DFT results

According to r2SCAN, Cd3Zn3S2Te4 (Pm, no. 6) has a mean electron effective mass of 0.12 electron masses.
At the PBEsol level, Cs3Bi3S3TeSe2 (Cm, no. 8) shows a bulk modulus of 35 GPa.
According to r²SCAN+rVV10, a (100) slab of Sc2Mn2CSi2 (I4/mmm, no. 139) (5.7 Å film) has a density of states within about 0.2 eV of the Fermi level of 0.655 states/eV per atom, a spin polarisation near the Fermi level of 2.88 % and a largest spin moment on one atom of 3.207 μB.
At the sX-LDA level, a (110) slab of Rb2PdCl3I (Amm2, no. 38) (4.1 Å film) shows a calculated band gap of 2.82 eV.
According to r²SCAN+D3(BJ), the Ra_Rb defect (site 1 of 2) in hexagonal Rb2GeF6 (P63mc, no. 186) (1 in 8) (remark: doubtful: it includes the strain energy of another functional's geometry) has a substitution energy of -0.31 eV.
At the HSE06 level, DyTl (Pm-3m, no. 221) shows a calculated band gap of 0.00 eV.
At the HSE06 level, the (11-20) surface of Rh3NiGa2 (P-3m1) (8.4 Å film) shows a calculated band gap of 0.00 eV.
At the HSE06 level, YSc3Al4O12 (Pm, no. 6) shows an elastic Debye temperature of 824.9 K.
According to SevenNet-0 (machine-learned potential), a (010) slab of TiVO4 (Pmc21, no. 26) (8.7 Å film) has a surface energy of 1.25 J/m².
At the r²SCAN+SOC level, the Bi_Cu defect (site 1 of 2) in Cu2ZnSnS4 (I-4, no. 82) (1 in 10) shows a substitution energy of 3.24 eV.
According to r²SCAN+rVV10, TaCrAlC (P-6m2, no. 187) has a volume of 13.0 Å³ per atom.
At the r²SCAN+D3(BJ)-ATM level, a (100) slab of BaScAu (P4/nmm, no. 129) (9.6 Å film) shows a density of states within about 0.2 eV of the Fermi level of 1.289 states/eV per atom.
At the r2SCAN level, the (100) surface of CoMnS3 (P21/m) (11.3 Å film) (remark: doubtful) shows a surface energy of 0.63 J/m².
At the HSE06 level, MnNiSeS3 (Cm) shows a largest spin moment on one atom of 3.318 μB.
At the r²SCAN+rVV10 level, the neutral v_Au defect (site 2 of 5) in MgMnAu14 (P4/mmm, no. 123) (32-atom cell, from the pure elements) (remark: doubtful: it includes the strain energy of another functional's geometry) shows a formation energy of 0.67 eV.
At the LDA level, a (11-20) slab of 3R-ScCuO2 (6.4 Å film) (remark: doubtful: it includes the strain energy of another functional's geometry) shows a surface energy of 1.30 J/m².
At the PET-OMat-S (machine-learned potential) level, a neutral La vacancy in La2Pt4AlGe3 (P-4m2) (30-atom cell, from the pure elements) shows a formation energy of 3.97 eV.
At the GAM level, the Sb_Te defect in a sheet of ordered HfS1.5Te0.5 (1 in 6) (remark: doubtful) shows a work function of 5.09 eV.
According to rVV10, the neutral Va_Zr defect in HfZrVS6 (R3, no. 146) (36-atom cell, from the pure elements) has a formation energy of 5.74 eV.
At the HSEsol level, Ca2Zn2SiGe (P-6m2, no. 187) shows a density of states within about 0.2 eV of the Fermi level of 0.137 states/eV per atom.
At the MS0 level, a (101) slab of WNi3Zn2 (P4/mmm, no. 123) (5.1 Å film) shows a work function of 4.34 eV.
At the PBEsol level, the Be_Ga defect in InGaO3 II (1 in 6) shows a substitution energy of 1.39 eV.
At the HSE06+D3(BJ) level, TiSnSe4 (C2/m, no. 12) (remark: doubtful: it includes the strain energy of another functional's geometry) shows a formation energy of -0.73 eV per atom.
At the PBEsol level, the neutral Ir_Al defect (site 1 of 3) in La2IrAu3Al4 (P-4m2, no. 115) (30-atom cell) shows a density of states within about 0.4 eV of the Fermi level of 0.641 states/eV per atom.
According to PBEsol, the (11-20) surface of SrIn5 (P6/mmm) (10.3 Å film) (remark: doubtful) has a density of states within about 0.2 eV of the Fermi level of 0.534 states/eV per atom.
At the PBEsol level, HfGaTl2 (Fmmm, no. 69) shows a volume of 21.0 Å³ per atom.
At the PBEsol+U level, the neutral Cu_i defect in BaCrSeO6 (C2, no. 5) (27-atom cell) (remark: doubtful) shows a net spin moment of the cell of 7 μB and a largest spin moment on one atom of 2.792 μB.
According to PBEsol+D3, PbFCl-type BaFI has a calculated smallest direct gap of 4.027 eV.
At the PBEsol level, Cr3Si-type Nb3Pt shows a density of states within about 0.4 eV of the Fermi level of 1.098 states/eV per atom.
According to r2SCAN, In4SiGeS2Te4 (Amm2, no. 38) (remark: doubtful: it includes the strain energy of another functional's geometry) has a formation energy of -0.23 eV per atom.
According to r2SCAN, PdPtNi2SiGe (P21/m, no. 11) has a formation energy of -0.54 eV per atom.
According to PET-OMat-S (machine-learned potential), Ta2Ti3Ru7 (P3m1, no. 156) has a volume of 15.6 Å³ per atom.